Simulation summary

According to PBE+D3(BJ), Nb2WMoS8 in Cm (-3.6% biaxial strain in the (100) plane) has a longest center-to-vertex distance in the Mo coordination polyhedron of 2.395 Å and an out-of-plane strain normal to (100) of 1.284 %.
According to rev-vdW-DF2, WMo3Te8 in Imm2 (-0.75% uniaxial strain along [100]) has a longest center-to-vertex distance in the Mo coordination polyhedron of 2.736 Å and a ⟨ε⊥⟩ of 0.143 %.
At the PBE+D3(BJ) level, WMo3S8 in Imm2, #44 (biaxial ε∥ = -1%, (010) plane) shows a longest center-to-vertex distance in the Mo coordination polyhedron of 2.399 Å and an out-of-plane strain normal to (010) of 0.349 %.
According to PBE+D3(BJ), Mo3ReS8 in Pmm2 (+0.5% uniaxial strain along [001]) has a longest center-to-vertex distance in the Mo coordination polyhedron of 2.443 Å and a ⟨ε⊥⟩ of -0.087 %.
At the rVV10 level, ZrMo3Te8 in Pm, #6 (external pressure of 1 GPa) shows a longest center-to-vertex distance in the Mo coordination polyhedron of 3.089 Å and a (V − V0)/V0 of -2.310 %.
According to PBEsol, TaNbW2Mo2 in Amm2, #38 (biaxial ε∥ = -0.8%, (100) plane) has a longest center-to-vertex distance in the Mo coordination polyhedron of 3.195 Å and an out-of-plane strain normal to (100) of 0.627 %.
At the rev-vdW-DF2 level, Zr2TiMoS8 in P2/m, #10 (+1% strain applied along the [100] axis) shows a longest center-to-vertex distance in the Mo coordination polyhedron of 2.466 Å and a ⟨ε⊥⟩ of -0.164 %.
According to r2SCAN, Mo2P3F3 in Cmmm has a longest center-to-vertex distance in the Mo coordination polyhedron of 2.342 Å.
At the r2SCAN level, WMoO6 in Imma, #74 (biaxial ε∥ = -0.5%, (100) plane) shows a longest center-to-vertex distance in the Mo coordination polyhedron of 1.893 Å and an out-of-plane strain normal to (100) of 0.065 %.
According to LDA, Mo4IrPt3 in Pmm2, #25 has a longest center-to-vertex distance in the Mo coordination polyhedron of 2.807 Å.
According to PBEsol, TiMo6 in Fmmm (-1.6% biaxial strain in the (010) plane) has a longest center-to-vertex distance in the Mo coordination polyhedron of 2.737 Å and an out-of-plane strain normal to (010) of 1.491 %.
According to LDA, WMo in Cmmm, #65 (biaxial ε∥ = +1.5%, (010) plane) has a longest center-to-vertex distance in the Mo coordination polyhedron of 2.753 Å and an out-of-plane strain normal to (010) of -1.259 %.
At the r2SCAN level, ZrWMo2N4 in P2/m (at 1.5 GPa) shows a longest center-to-vertex distance in the Mo coordination polyhedron of 2.225 Å and a (V − V0)/V0 of -0.445 %.
According to PBEsol, WMo5C6 in Amm2, #38 has a longest center-to-vertex distance in the Mo coordination polyhedron of 2.190 Å.
At the PBE level, Nb2WMoO8 in C2/m (+1.6% biaxial strain in the (100) plane) shows a longest center-to-vertex distance in the Mo coordination polyhedron of 2.090 Å and an out-of-plane strain normal to (100) of -1.915 %.
At the PBEsol level, Hf2Mo2CN in Cmmm, #65 (biaxial ε∥ = +2%, (010) plane) shows a longest center-to-vertex distance in the Mo coordination polyhedron of 2.135 Å and an out-of-plane strain normal to (010) of -1.683 %.